Simulation summary

formula	space group	system	experimental value	method	remark	result
monoclinic GeSi2O6	C2	under uniaxial strain of -1.2% in the [001] direction	-	GGA-PBEsol	-	m_e* 0.52 m_e
tetragonal MgScS2I	I-4m2	-	-	PET-MAD-S 1.6+D3(BJ) (machine-learned potential)	-	minimum optical phonon frequency ω_min at the Γ point (imaginary modes negative) 60.98 1/cm
GeTe (germanium telluride)	-	2D slab, under an in-plane biaxial strain of -0.5%	-	HSE03	-	ionization potential 4.03 eV
orthorhombic ordered ZrS1.5Te0.5	Pmn21	under biaxial strain of -2% in the (010) plane	-	rev-vdW-DF2	-	cell volume per atom 23.9 A^3/atom
orthorhombic Sn2ZrTiO6	Pmm2	under uniaxial strain of -1.5% in the [010] direction	-	r²SCAN	-	cell volume per atom 13.8 A^3/atom
trigonal YSc5N6	P-3m1	-	-	GGA-PBE	-	density of states within about 0.4 eV of the Fermi energy 0.038 states/eV per atom
rhombohedral Mg3ZnSn2O8	R-3m	under uniaxial strain of -0.8% in the [0001] direction	-	rigid-ion Morse (force field)	-	total energy per atom referenced to zero strain 0.539 meV/atom; uniaxial stress (tension positive) -1.867 GPa
MoSeTe	P-6m2	-	-	GGA-PBEsol	doubtful: it includes the strain energy of another functional's geometry	ΔH_f -0.45 eV atom⁻¹
tetragonal ordered Hf0.25Zr0.75O2	P-4m2	under biaxial strain of -0.8% in the (110) plane	-	GGA-PBE	-	calculated band-gap energy 4.17 eV
hexagonal WMo3S6Se2	P-6m2	-	-	GFN1-xTB (tight binding)	doubtful: it relaxed to a cell whose proportions differ from the given one's by over 8%	cell volume per atom 18.1 A^3/atom
SnGeSe4	P21/c	+1.6% uniaxial strain along [010], other dimensions held	-	GGA-PBEsol	-	total energy per atom referenced to zero strain 0.750 meV/atom; uniaxial stress (tension positive) 0.697 GPa
tetragonal In2BP2Sb	I4mm	-	-	PET-OMat-S (machine-learned potential)	without LO-TO splitting	highest phonon wavenumber at q = 0 (without LO–TO splitting) 987 1/cm
tetragonal CdGeS2	I4/mcm	under biaxial strain of +3.6% in the (001) plane	-	GGA-PBE	-	density of states at the Fermi level 0.368 states/eV per atom
hexagonal Pt4GeV	P-6m2	under biaxial strain of +2.4% in the (0001) plane, other dimensions fixed	-	LAK	-	net magnetization 0.31 μB per atom
tetragonal Al3P2As	I-4m2	-	-	HSE06@PBE	-	calculated E_g^dir 2.571 eV
C40 TaSi2	P6422	-3% uniaxial strain along [1-100]	-	GGA-PBEsol	-	density of states within about 0.2 eV of the Fermi energy 0.380 states/eV per atom; total energy per atom referenced to zero strain 16.13 meV/atom; uniaxial stress (tension positive) -12.20 GPa
orthorhombic CoNi2Si6	Immm	under uniaxial strain of +2% in the [010] direction	-	PET-MAD-S 1.6 (machine-learned potential)	-	total energy per atom referenced to zero strain 2.713 meV/atom; uniaxial stress (tension positive) 3.342 GPa
orthorhombic CuInPI	I212121	-	-	PET-OMat-S (machine-learned potential)	-	Voigt–Reuss–Hill shear modulus 16.77 GPa; Young's modulus (Voigt–Reuss–Hill average) 43.72 GPa
wurtzite aluminum antimonide	-	-	AlSb (F-43m): refractive index = 3.5 (at the band gap energy); AlSb (cubic, F-43m): electronic permittivity = 10.2	GGA-PBE	doubtful	mean electronic dielectric constant ε_∞ 11.80; polarization-averaged long-wavelength refractive index 3.435
orthorhombic InAlO3	Imma	-	-	AM05	doubtful	directionally averaged hole effective mass (harmonic mean) 1.651 m_e
Pt2Au	P-3m1	on the lattice of Pt2Pd	-	GGA-PBE	-	average nearest-neighbour interatomic distance 2.775 Å; mean distance between the gold site and the 12 closest atoms 2.806 Å
monoclinic IrCuAs2I2	P21/c	-	-	PBE+D3(BJ)	-	cell volume per atom 21.4 A^3/atom
monoclinic ordered Ge0.5Si2.5N4	Pm	under biaxial strain of -2.4% in the (010) plane	-	LDA	-	cell volume per atom 10.2 A^3/atom
HfPtSe4	P2/m	+1% biaxial strain in the (100) plane	-	PET-OMat-S+D3(BJ) (machine-learned potential)	-	cell volume per atom 22.8 A^3/atom
rock-salt titanium carbide	Fm-3m	P = 4 GPa	-	GGA-PBEsol	-	calculated band-gap energy 0.00 eV
hexagonal Cr2CO	P-6m2	-	-	GGA-PBE	doubtful	calculated band-gap energy 0.00 eV
rhombohedral InF3 (indium fluoride)	R-3c	starting from the R-3c structure	formation enthalpy = -3.0831 eV/atom (298 K)	PET-MAD-S 1.6 (machine-learned potential)	-	ΔH_f -2.82 eV atom⁻¹
Bi2Te3 (bismuth telluride)	-	2D slab	-	GGA-PBE	-	calculated band-gap energy 0.93 eV
cubic ordered GaP0.875As0.125	F-43m	under biaxial strain of +2.25% in the (111) plane, other dimensions fixed	-	GGA-PBE	doubtful	⟨σ_∥⟩ (tension positive) 3.932 GPa
orthorhombic PbGe3O8	Cmmm	-	-	MACE-MPA-0 (machine-learned potential)	-	ΔH_f -1.51 eV atom⁻¹
cubic PdCd3	Pm-3m	-	-	r²SCAN+rVV10	-	cell volume per atom 18.4 A^3/atom
mullite-type Bi2Ga2Al2O9	-	-	-	HSE06@PBE	-	calculated band-gap energy 3.93 eV